Relaxed structures from a DFT study of interstitial Si at the Si core of the Lomer edge dislocation in SiC (F-43m)

They can include metastable forms and reference structures, such as a clean host or a free molecule. Learned potentials proposed many of the starting structures, and made any amorphous part.

The defect in the dipole's cell (C280Si281), relaxed in r2SCAN:
561
Lattice="15.3561 -15.482 -1.5404 15.3562 15.482 1.5401 0 0 12.3218" pbc="T T T"
Si 15.279 -13.828 -0.007
C 13.894 -12.653 -0.003
C 16.918 -12.733 -0.009
Si 15.74 -9.396 -0.002
Si 18.82 -9.444 0
Si 12.733 -9.316 -0.002
Si 9.728 -9.202 -0.003
C 14.272 -8.261 -0.001
C 17.309 -8.306 0
C 20.42 -8.339 0.018
C 8.189 -8.188 -0.005
C 11.269 -8.202 -0.003
Si 6.648 -5.155 -0.009
Si 9.725 -5.152 -0.004
Si 12.735 -5.066 0
Si 15.738 -4.993 0.003
Si 18.824 -4.95 0.006
Si 21.968 -4.882 0.008
Si 25.12 -4.88 0.008
C 8.186 -4.168 -0.008
C 5.17 -4.06 -0.014
C 11.196 -4.05 0
C 14.175 -3.912 0.005
C 17.223 -3.865 0.004
C 20.344 -3.795 0.005
C 26.741 -3.795 0.004
C 23.543 -3.696 0.005
Si 6.983 -1.034 -0.03
Si 9.335 -1.002 0.008
Si 4.034 -0.776 -0.034
Si 12.257 -0.706 0.033
Si 1.065 -0.604 -0.007
Si 15.283 -0.593 0.005
Si 18.373 -0.52 0.002
Si 28.704 -0.523 -0.002
Si 21.556 -0.366 0.001
Si 25.526 -0.367 0
C 10.606 0.323 0.071
C 7.662 1.963 0.69
Si 6.001 1.333 1.342
C 15.047 -14.914 1.536
Si 14.065 -11.565 1.537
Si 17.109 -11.639 1.531
C 18.757 -10.57 1.532
C 15.657 -10.49 1.537
C 12.673 -10.371 1.538
Si 8.189 -7.176 1.535
Si 11.271 -7.181 1.538
Si 14.285 -7.193 1.54
Si 17.325 -7.196 1.542
C 6.642 -6.17 1.532
C 9.734 -6.169 1.536
C 12.777 -6.113 1.54
C 15.791 -6.085 1.542
C 18.867 -6.075 1.548
Si 8.183 -3.162 1.53
Si 5.235 -3.018 1.525
Si 11.125 -3.006 1.54
Si 17.108 -2.763 1.545
Si 20.263 -2.67 1.544
Si 26.821 -2.67 1.543
Si 23.542 -2.539 1.545
C 6.759 -2.045 1.52
C 9.598 -2.034 1.536
C 3.874 -1.802 1.532
C 15.484 -1.679 1.546
C 18.572 -1.617 1.543
C 28.509 -1.619 1.54
C 21.777 -1.483 1.543
C 25.307 -1.483 1.542
Si 2.971 1.576 1.523
Si 13.408 1.599 1.548
Si 16.454 1.659 1.543
Si 19.456 1.757 1.54
Si 27.633 1.756 1.538
Si 22.259 2.086 1.539
Si 24.83 2.086 1.538
C 4.664 2.627 1.514
C 14.826 2.758 1.546
C 17.843 2.83 1.541
C 20.711 3.051 1.538
C 26.379 3.051 1.538
C 23.545 3.324 1.538
Si 12.93 6.047 1.55
Si 15.999 6.088 1.542
Si 19.003 6.167 1.537
Si 22.007 6.279 1.536
C 14.433 7.182 1.543
C 17.464 7.221 1.537
C 20.466 7.28 1.534
Si 18.989 10.408 1.531
Si 12.906 10.532 1.544
Si 15.987 10.482 1.537
C 14.502 11.613 1.54
C 17.544 11.557 1.532
Si 20.431 -7.2 1.554
Si 23.549 -7.205 1.558
C 21.99 -6.038 1.55
Si 14.06 -2.834 1.551
C 12.477 -1.779 1.561
Si 10.332 1.499 1.574
C 8.695 2.607 1.605
C 11.756 2.674 1.558
Si 6.608 5.982 1.578
Si 9.798 5.986 1.578
C 8.199 7.118 1.56
C 11.328 7.15 1.555
Si 7.034 -1.019 3.046
C 5.869 0.382 3.01
Si 15.302 -13.827 3.075
C 13.909 -12.654 3.077
C 16.958 -12.731 3.073
Si 18.827 -9.452 3.076
Si 15.744 -9.398 3.078
Si 12.735 -9.317 3.078
Si 9.729 -9.204 3.077
C 20.435 -8.363 3.086
C 14.275 -8.263 3.079
C 17.315 -8.311 3.079
C 8.189 -8.19 3.075
C 11.27 -8.203 3.077
Si 6.65 -5.155 3.071
Si 9.725 -5.153 3.075
Si 12.735 -5.067 3.08
Si 15.738 -4.994 3.084
Si 18.823 -4.95 3.086
Si 21.968 -4.882 3.088
Si 25.12 -4.881 3.089
C 8.186 -4.167 3.071
C 5.174 -4.059 3.068
C 11.196 -4.051 3.079
C 14.175 -3.914 3.087
C 17.222 -3.864 3.085
C 20.344 -3.794 3.085
C 26.743 -3.794 3.085
C 23.543 -3.696 3.086
Si 9.344 -1.009 3.069
Si 4.148 -0.692 3.05
Si 12.226 -0.683 3.091
Si 1.101 -0.596 3.073
Si 15.272 -0.589 3.085
Si 18.369 -0.519 3.083
Si 28.718 -0.521 3.079
Si 21.556 -0.366 3.082
Si 25.531 -0.366 3.081
C 10.526 0.383 3.094
C 2.767 0.499 3.068
C 13.61 0.509 3.088
C 16.686 0.571 3.084
C 19.773 0.67 3.082
C 27.315 0.67 3.079
C 22.728 1.069 3.079
C 24.362 1.069 3.079
Si 8.295 3.616 3.137
Si 4.894 3.732 3.061
Si 11.53 3.774 3.102
Si 14.641 3.851 3.085
Si 17.675 3.918 3.08
Si 20.617 4.102 3.078
Si 26.475 4.102 3.078
Si 23.546 4.289 3.078
C 6.61 4.763 3.08
C 9.849 4.823 3.125
C 13.011 4.936 3.094
C 16.089 4.997 3.083
C 19.065 5.112 3.078
C 22.019 5.273 3.076
C 25.074 5.273 3.077
Si 11.309 8.289 3.098
Si 14.411 8.289 3.085
Si 17.447 8.287 3.078
Si 20.462 8.3 3.074
C 9.746 9.447 3.092
C 12.869 9.41 3.088
C 15.941 9.395 3.08
C 18.954 9.365 3.073
Si 17.655 12.633 3.078
Si 14.615 12.714 3.08
C 16.234 13.794 3.077
C 15.054 -14.912 4.616
Si 14.067 -11.565 4.618
Si 17.114 -11.638 4.615
C 18.755 -10.568 4.617
C 15.659 -10.491 4.618
C 12.674 -10.372 4.618
Si 8.189 -7.178 4.614
Si 11.271 -7.182 4.617
Si 14.286 -7.194 4.619
Si 17.326 -7.198 4.62
Si 20.434 -7.208 4.624
Si 23.544 -7.212 4.631
C 6.643 -6.172 4.611
C 9.734 -6.17 4.615
C 12.777 -6.115 4.619
C 15.792 -6.088 4.621
C 18.869 -6.079 4.622
C 21.989 -6.041 4.627
Si 8.188 -3.157 4.605
Si 5.25 -3.012 4.601
Si 11.125 -3.006 4.618
Si 14.052 -2.826 4.625
Si 17.105 -2.762 4.624
Si 20.261 -2.669 4.624
Si 26.825 -2.669 4.623
Si 23.543 -2.539 4.625
C 6.768 -2.033 4.594
C 9.606 -2.029 4.611
C 3.917 -1.766 4.597
C 12.46 -1.762 4.629
C 15.477 -1.675 4.625
C 18.569 -1.615 4.624
C 28.519 -1.616 4.62
C 21.776 -1.482 4.623
C 25.311 -1.482 4.622
Si 6.216 1.431 4.574
Si 10.168 1.437 4.635
Si 3.031 1.585 4.608
Si 13.351 1.593 4.628
Si 16.433 1.658 4.623
Si 19.448 1.757 4.621
Si 27.642 1.757 4.619
Si 22.258 2.086 4.619
Si 24.833 2.086 4.619
C 4.766 2.647 4.608
C 11.622 2.658 4.636
C 14.781 2.756 4.626
C 17.827 2.829 4.621
C 20.706 3.05 4.619
C 26.385 3.05 4.618
C 23.545 3.323 4.618
Si 6.628 5.929 4.631
Si 12.921 6.046 4.634
Si 15.995 6.086 4.623
Si 19.001 6.165 4.617
Si 22.006 6.278 4.616
C 8.196 7.103 4.635
C 11.318 7.142 4.641
C 14.428 7.18 4.627
C 17.462 7.219 4.618
C 20.466 7.278 4.614
Si 18.993 10.409 4.613
Si 12.908 10.533 4.627
Si 15.99 10.484 4.621
C 14.507 11.615 4.622
C 17.55 11.559 4.618
C 8.208 2.414 4.653
Si 9.785 5.961 4.651
Si 6.651 -5.155 6.148
C 8.188 -4.166 6.146
C 5.176 -4.059 6.14
Si 7.034 -1.037 6.141
Si 4.158 -0.692 6.136
C 5.882 0.372 6.123
Si 17.678 12.65 6.148
Si 15.295 -13.828 6.158
C 13.905 -12.654 6.158
C 16.95 -12.731 6.156
Si 15.74 -9.397 6.158
Si 18.819 -9.446 6.158
Si 12.733 -9.316 6.158
Si 9.728 -9.203 6.157
C 20.423 -8.352 6.164
C 14.273 -8.262 6.159
C 17.309 -8.308 6.16
C 8.189 -8.19 6.155
C 11.268 -8.202 6.158
Si 9.726 -5.153 6.153
Si 12.735 -5.067 6.159
Si 15.738 -4.994 6.16
Si 18.824 -4.952 6.163
Si 21.967 -4.883 6.166
Si 25.119 -4.88 6.166
C 11.197 -4.051 6.157
C 14.175 -3.914 6.161
C 17.222 -3.865 6.163
C 20.343 -3.795 6.164
C 26.743 -3.793 6.163
C 23.542 -3.696 6.165
Si 9.338 -1.03 6.159
Si 12.214 -0.684 6.168
Si 1.109 -0.593 6.154
Si 15.264 -0.589 6.166
Si 18.365 -0.519 6.163
Si 28.722 -0.52 6.159
Si 21.555 -0.366 6.162
Si 25.532 -0.366 6.161
C 10.493 0.378 6.176
C 2.783 0.504 6.151
C 13.592 0.51 6.169
C 16.677 0.573 6.164
C 19.769 0.671 6.162
C 27.319 0.671 6.159
C 22.726 1.069 6.16
C 24.361 1.069 6.16
Si 8.193 3.572 6.2
Si 4.898 3.751 6.155
Si 11.483 3.759 6.178
Si 14.62 3.848 6.166
Si 17.666 3.918 6.161
Si 20.614 4.102 6.158
Si 26.476 4.102 6.158
Si 23.545 4.289 6.158
C 6.594 4.772 6.181
C 9.789 4.781 6.188
C 12.982 4.921 6.171
C 16.076 4.992 6.162
C 19.06 5.11 6.158
C 22.016 5.272 6.157
C 25.074 5.272 6.157
Si 11.303 8.284 6.174
Si 14.408 8.287 6.165
Si 17.446 8.285 6.157
Si 20.462 8.298 6.154
C 9.743 9.443 6.17
C 12.866 9.408 6.168
C 15.94 9.392 6.159
C 18.954 9.362 6.152
Si 14.625 12.718 6.159
C 16.254 13.803 6.155
C 15.035 -14.916 7.696
Si 14.06 -11.565 7.699
Si 17.099 -11.637 7.697
C 18.741 -10.563 7.699
C 15.65 -10.488 7.698
C 12.67 -10.371 7.698
Si 8.189 -7.176 7.694
Si 11.27 -7.18 7.697
Si 14.284 -7.193 7.699
Si 17.323 -7.195 7.7
Si 20.43 -7.202 7.705
Si 23.544 -7.204 7.709
C 6.643 -6.17 7.69
C 9.734 -6.168 7.695
C 12.776 -6.113 7.7
C 15.789 -6.085 7.701
C 18.866 -6.077 7.704
C 21.987 -6.038 7.707
Si 8.187 -3.17 7.689
Si 5.241 -3.024 7.681
Si 11.127 -3.012 7.7
Si 14.057 -2.833 7.699
Si 17.106 -2.764 7.703
Si 20.262 -2.67 7.704
Si 26.823 -2.67 7.702
Si 23.542 -2.54 7.704
C 6.765 -2.052 7.679
C 9.602 -2.042 7.7
C 3.892 -1.794 7.661
C 12.47 -1.777 7.697
C 15.48 -1.678 7.704
C 18.569 -1.616 7.703
C 28.514 -1.618 7.699
C 21.776 -1.483 7.703
C 25.309 -1.483 7.702
Si 6.173 1.403 7.687
Si 10.185 1.419 7.732
Si 3.016 1.58 7.695
Si 13.352 1.588 7.712
Si 16.433 1.657 7.705
Si 19.447 1.757 7.702
Si 27.639 1.756 7.7
Si 22.256 2.086 7.7
Si 24.831 2.086 7.7
C 4.753 2.647 7.696
C 11.617 2.652 7.719
C 14.778 2.755 7.707
C 17.825 2.829 7.702
C 20.705 3.05 7.699
C 26.382 3.05 7.699
C 23.544 3.323 7.699
Si 9.76 5.949 7.716
Si 6.607 5.955 7.709
Si 12.91 6.038 7.71
Si 15.99 6.084 7.701
Si 18.999 6.165 7.697
Si 22.005 6.278 7.696
C 8.186 7.106 7.715
C 11.304 7.13 7.712
C 14.42 7.174 7.704
C 17.458 7.217 7.696
C 20.464 7.278 7.694
Si 18.994 10.409 7.688
Si 12.909 10.535 7.703
Si 15.992 10.485 7.694
C 14.509 11.617 7.698
C 17.554 11.562 7.684
C 8.193 2.398 7.775
Si 15.272 -13.831 9.238
C 13.89 -12.653 9.238
C 16.911 -12.731 9.235
Si 15.738 -9.395 9.239
Si 18.816 -9.442 9.24
Si 12.732 -9.315 9.239
Si 9.727 -9.202 9.238
C 14.271 -8.261 9.24
C 17.307 -8.304 9.24
C 8.189 -8.188 9.236
C 11.267 -8.201 9.238
Si 6.649 -5.156 9.231
Si 9.726 -5.154 9.237
Si 12.735 -5.066 9.242
Si 15.737 -4.993 9.242
Si 18.823 -4.951 9.244
Si 21.967 -4.882 9.247
Si 25.119 -4.88 9.246
C 8.188 -4.169 9.233
C 5.17 -4.065 9.221
C 11.197 -4.05 9.243
C 14.174 -3.911 9.243
C 17.222 -3.865 9.243
C 20.343 -3.795 9.245
C 26.741 -3.795 9.243
C 23.542 -3.696 9.245
Si 7.008 -1.044 9.22
Si 9.344 -1.027 9.242
Si 4.094 -0.74 9.195
Si 12.249 -0.71 9.235
Si 1.084 -0.602 9.235
Si 15.276 -0.592 9.245
Si 18.369 -0.52 9.243
Si 28.711 -0.523 9.239
Si 21.555 -0.366 9.243
Si 25.528 -0.367 9.242
C 5.751 0.278 9.158
C 10.581 0.314 9.229
C 2.743 0.487 9.229
C 13.616 0.5 9.248
C 16.687 0.57 9.244
C 19.773 0.67 9.242
C 27.31 0.67 9.24
C 22.725 1.069 9.24
C 24.359 1.069 9.24
Si 4.868 3.748 9.241
Si 14.626 3.847 9.248
Si 17.669 3.918 9.242
Si 20.614 4.102 9.239
Si 26.473 4.102 9.239
Si 23.544 4.289 9.239
C 16.077 4.994 9.242
C 19.06 5.111 9.238
C 22.016 5.273 9.237
C 25.072 5.274 9.238
Si 11.305 8.288 9.244
Si 14.407 8.287 9.239
Si 17.445 8.285 9.234
Si 20.462 8.3 9.233
C 9.743 9.446 9.247
C 12.866 9.409 9.241
C 15.939 9.392 9.233
C 18.953 9.362 9.228
Si 17.664 12.637 9.22
Si 14.62 12.716 9.238
C 16.246 13.798 9.232
C 20.422 -8.347 9.251
Si 8.151 3.671 9.268
Si 11.49 3.749 9.262
C 6.559 4.809 9.263
C 9.791 4.795 9.27
C 12.982 4.921 9.252
C 3.858 -1.82 10.739
Si 5.884 1.236 10.732
C 15.018 -14.919 10.777
Si 14.058 -11.565 10.779
Si 17.095 -11.638 10.776
C 18.743 -10.559 10.775
C 15.649 -10.487 10.778
C 12.669 -10.37 10.779
Si 8.188 -7.176 10.776
Si 11.271 -7.18 10.779
Si 14.284 -7.193 10.781
Si 17.323 -7.194 10.782
Si 20.43 -7.199 10.792
Si 23.548 -7.202 10.795
C 6.642 -6.17 10.773
C 9.734 -6.168 10.777
C 12.777 -6.113 10.781
C 15.789 -6.084 10.783
C 18.866 -6.075 10.786
C 21.989 -6.037 10.79
Si 8.184 -3.164 10.774
Si 5.229 -3.027 10.76
Si 11.124 -3.003 10.785
Si 14.057 -2.83 10.786
Si 17.109 -2.765 10.784
Si 20.263 -2.67 10.785
Si 26.819 -2.671 10.783
Si 23.542 -2.54 10.785
C 6.755 -2.058 10.756
C 9.598 -2.028 10.787
C 12.47 -1.77 10.792
C 15.485 -1.68 10.785
C 18.572 -1.617 10.784
C 28.505 -1.62 10.78
C 21.777 -1.483 10.784
C 25.305 -1.484 10.783
Si 10.384 1.293 10.817
Si 2.951 1.567 10.777
Si 13.395 1.582 10.793
Si 16.448 1.656 10.785
Si 19.452 1.756 10.782
Si 27.63 1.755 10.78
Si 22.256 2.086 10.78
Si 24.828 2.086 10.78
C 4.66 2.632 10.771
C 11.688 2.641 10.8
C 14.806 2.754 10.787
C 17.836 2.83 10.782
C 20.707 3.051 10.78
C 26.377 3.051 10.779
C 23.543 3.324 10.779
Si 6.613 5.975 10.802
Si 9.784 5.989 10.785
Si 12.921 6.047 10.785
Si 15.995 6.088 10.781
Si 19.001 6.167 10.778
Si 22.006 6.28 10.777
C 8.193 7.121 10.793
C 11.321 7.151 10.783
C 14.428 7.181 10.781
C 17.462 7.22 10.776
C 20.465 7.28 10.775
Si 18.988 10.405 10.768
Si 12.905 10.532 10.782
Si 15.985 10.48 10.771
C 14.503 11.613 10.777
C 17.542 11.552 10.76
Si 8.094 1.939 11.103
C 5.62 0.192 12.248
C 2.702 0.475 12.31
C 13.632 0.499 12.333
C 16.696 0.569 12.325
C 19.777 0.669 12.323
C 27.303 0.669 12.321
C 22.726 1.069 12.321
C 24.358 1.069 12.321
Si 4.868 3.741 12.322
Si 11.54 3.761 12.336
Si 14.646 3.85 12.327
Si 17.677 3.918 12.322
Si 20.618 4.103 12.32
Si 26.472 4.103 12.319
Si 23.545 4.29 12.319
C 9.859 4.869 12.322
C 13.011 4.936 12.326
C 16.091 4.998 12.322
C 19.066 5.113 12.319
C 22.018 5.275 12.318
C 25.072 5.274 12.318
Si 11.308 8.289 12.329
Si 14.41 8.289 12.322
Si 17.446 8.287 12.317
Si 20.461 8.301 12.315
C 9.745 9.447 12.33
C 12.868 9.409 12.325
C 15.94 9.395 12.317
C 18.953 9.364 12.312
Si 17.644 12.622 12.299
Si 14.61 12.712 12.318
C 16.228 13.789 12.313
C 6.573 4.846 12.372
Si 8.237 3.853 12.563
